Ac4CuO7 (space group C2/m)
functional: r²SCAN+U
number of electrons in occupied 2p states per O atom: 4.7
occupied O 2p band center relative to the valence band maximum: -1.73 eV

MgNi2O6Te (space group P21/c)
functional: r²SCAN+U
atomic volume: 10.4 Å3/atom